Calculated properties

At the HSE06 level, inverse perovskite Ca<sub>3</sub>SnO (shear strain of +6.75% between the [001] and [110] directions) shows a calculated smallest valence-to-conduction band gap at the same k-point of 0.196 eV.

At the PBE level, Si<sub>2</sub>GeSn (P3m1) (+3% uniaxial deformation along [11-20]) shows a calculated energy band gap of 0.00 eV.

At the r²SCAN level, B2 CoGa (Pm-3m) (-1.6% uniaxial strain along [111]) shows a DOS near E<sub>F</sub> (about ±0.2 eV) of 0.510 states/eV per atom, an average band velocity magnitude at E<sub>F</sub> of 2.649 10⁵ m/s, a strain energy per atom of 2.532 meV atom⁻¹ and a uniaxial stress (+ tensile, − compressive) of -5.404 GPa.

At the LDA level, Cu<sub>2</sub>InGaO<sub>4</sub> (P-3m1) (-1% uniaxial deformation along [0001]) shows a calculated smallest valence-to-conduction band gap at the same k-point of 1.082 eV.

At the LDA level, TiVGe4 (F222) (-1.6% biaxial strain in the (001) plane) shows a DOS near E<sub>F</sub> (about ±0.2 eV) of 0.375 states/eV per atom and a mean in-plane normal stress in the tension-positive convention of -4.384 GPa.

At the PBE level, ilmenite-type MnNiO<sub>3</sub> (R-3) shows a unit-cell parameter a of 4.909 angstrom, a cell length c of 13.59 angstrom, a ρ<sub>calc</sub> of 5.681 g/cm³ and an average distance from each atom to its closest neighbor of 1.901 angstrom. Measurements on MnNiO3 (R-3) find a = 4.905 Å (ilmenite, 298 K).

According to SevenNet-0 (machine-learned potential), Mn<sub>2</sub>CoO<sub>3</sub> (P-3m1) (remark: without LO-TO splitting) has a highest-frequency Γ mode without LO–TO splitting of 426 cm-1.

At the PBEsol level, TaNb<sub>3</sub>N<sub>4</sub> (Imm2) (+2.4% equibiaxial strain in (001), other strain components zero) shows a calculated energy band gap of 0.00 eV.

At the PBE level, HfTaPd<sub>2</sub>Si<sub>4</sub> (Pm) shows a DOS near E<sub>F</sub> (about ±0.2 eV) of 0.316 states/eV per atom.

At the PBEsol level, SnSiO<sub>4</sub> (Cmmm) (-0.8% uniaxial deformation along [100]) shows a lowest zone-center optical phonon frequency (negative if imaginary) of 130.5 cm-1 and an ε<sub>∞</sub> (isotropic average) of 4.064.

According to PET-OMat-S (machine-learned potential), ReNi<sub>2</sub>Zn (Pmmm) has a mean atomic volume of 12.6 Å³ per atom.

According to PET-OMat-S (machine-learned potential), SnMoSe<sub>2</sub>Te<sub>2</sub> (P3m1) (remark: doubtful: it includes the strain energy of another functional's geometry) has an enthalpy of formation of -0.18 eV per atom.

According to HSE06@PBE, β-silicon nitride (P6<sub>3</sub>/m) (+1.2% uniaxial deformation along [1-100]) has a calculated energy band gap of 5.77 eV. Measurements on unstrained Si3N4 (amorphous) find a band gap of 5.0 eV (approximate value).

At the PBE level, In<sub>2</sub>Mn<sub>2</sub>N<sub>3</sub>Cl<sub>3</sub> (P-6m2) shows an enthalpy of formation of -0.04 eV per atom.

At the PBE level, HfZrC<sub>2</sub> (P4/mmm) shows a C33 of 480.0 GPa, a C44 of 161.4 GPa, a Voigt-Reuss-Hill Poisson ratio ν<sub>VRH</sub> of 0.201, a longitudinal wave velocity of the polycrystalline aggregate of 6.927 km/s, a transverse elastic wave velocity in the polycrystal of 4.238 km/s and a Debye temperature Θ<sub>D</sub> from the average sound velocity of 595.4 K.

At the r²SCAN+rVV10 level, a free-standing 2D crystal of ZrPb<sub>3</sub>S<sub>8</sub> shows an ionisation energy of 6.92 eV.